{"compound": "2H delafossite InCuO2", "system": "In-site Pb (Pb_In), 1 in 8", "method": "HSE06", "remark": "doubtful", "net spin moment of the cell [μB]": 0.500, "largest spin moment on one atom [μB]": 0.089}
{"compound": "(111) Sn surface", "space_group": "Fm-3m", "system": "11.2 Å film", "measured": "Sn (I41/amd): mean surface energy = 0.68 J/m² (polycrystal)", "method": "PBE", "surface energy [J/m2]": 0.28}
{"compound": "(110) fcc Rh surface", "system": "4.0 Å film", "method": "MEAM (force field)", "surface energy [J/m2]": 2.80}
{"compound": "(11-20) GeSnSTe surface", "space_group": "R3m", "system": "8.3 Å film", "method": "SCAN", "electron affinity [eV]": 3.98}
{"compound": "CuCoSi2", "system": "thin (010)-oriented layer, about 11 Å thick (on the ordered crystal's own axes), with Ag for the outermost Cu", "method": "PBEsol", "work function [eV]": 3.72}
{"compound": "BaSr4Ta2Nb2O15", "space_group": "P3m1", "method": "r2SCAN", "hole mass (harmonic mean over directions) [m_e]": 1.480}
{"compound": "NiPdGe2", "space_group": "Pmn2_1", "method": "PET-OMat-S (machine-learned potential)", "shear modulus (Hill average) [GPa]": 43.14, "Young's modulus (Hill average) [GPa]": 115.8}
{"compound": "TiHfO4", "space_group": "I4_1/a", "method": "optB88-vdW", "volume [Å³/atom]": 10.8}
{"compound": "(110) AlRu2Nb surface", "space_group": "P4/mmm", "system": "6.6 Å film", "method": "LDA", "density of states within about 0.2 eV of the Fermi level [states/eV per atom]": 0.808}
{"compound": "hcp Hf", "method": "PBEsol", "density of states within about 0.2 eV of the Fermi level [states/eV per atom]": 0.795, "mean Fermi velocity [10⁵ m/s]": 3.948}
{"compound": "NbTiBa2O6", "space_group": "Cmmm", "system": "O-site N (N_O) (next to 2 Ti), 1 in 18", "method": "r2SCAN", "density of states within about 0.4 eV of the Fermi level [states/eV per atom]": 0.191}
{"compound": "(11-20) rhombohedral GeTe surface", "system": "6.2 Å film", "method": "PBEsol", "surface energy [J/m2]": 0.46}
{"compound": "(11-20) NiAs-type CrSb surface", "system": "6.0 Å film", "method": "PBE", "surface energy [J/m2]": 1.09}
{"compound": "RuAl", "space_group": "R-3m", "method": "PBE", "density of states within about 0.4 eV of the Fermi level [states/eV per atom]": 0.755, "Drude plasma energy (mean over directions) [eV]": 7.689, "Drude plasma energy (in the basal plane) [eV]": 7.690, "Drude plasma energy (along c) [eV]": 7.687, "resistivity times mean free path, ρλ (mean over directions) [10⁻¹⁶ Ω m²]": 5.634, "resistivity times mean free path, ρλ (in the basal plane) [10⁻¹⁶ Ω m²]": 5.646}
{"compound": "Nb2TaN3", "system": "thin (10-10)-oriented layer, about 7 Å thick ({11-20} on the underlying hexagonal axes)", "method": "HSEsol", "computed band gap [eV]": 0.00}
{"compound": "BAlAsBi", "space_group": "R3m", "method": "LDA", "volume [Å³/atom]": 21.2}
{"compound": "CaCu2O2", "space_group": "I41/amd", "method": "TPSS", "electron effective mass [m_e]": 0.24}
{"compound": "K2FCl", "space_group": "Pma2", "method": "PBEsol", "electron effective mass [m_e]": 0.52}
{"compound": "CuCo2", "space_group": "C2/m", "method": "LDA", "density of states within about 0.2 eV of the Fermi level [states/eV per atom]": 0.895, "spin polarisation near the Fermi level [%]": -54.12, "largest spin moment on one atom [μB]": 1.400}
{"compound": "(010) Pb2SSe surface", "space_group": "C2/m", "system": "4.2 Å film", "method": "PBEsol", "ionization potential [eV]": 4.67}
{"compound": "ZrTiP2Cl2", "system": "Ga substituting for Ti in a sheet, 1 in 6", "method": "LDA", "remark": "doubtful", "electron affinity [eV]": 6.05}
{"compound": "ZnCd3S3Se", "space_group": "P3m1", "system": "neutral S vacancy (V_S) (site 2 of 3), 32-atom cell", "method": "PBE", "mean outward shift of the defect site's first shell of neighbours [Å]": -0.235, "largest shift of a host atom [Å]": 0.690}
{"compound": "HfNiSi", "space_group": "F-43m", "system": "(110) surface, 8.1 Å film", "method": "PBEsol", "electron affinity [eV]": 3.94}
{"compound": "TaNbP2", "space_group": "Imm2", "method": "PET-OMat-S (machine-learned potential)", "remark": "without LO-TO splitting", "highest zone-center phonon [cm-1]": 382}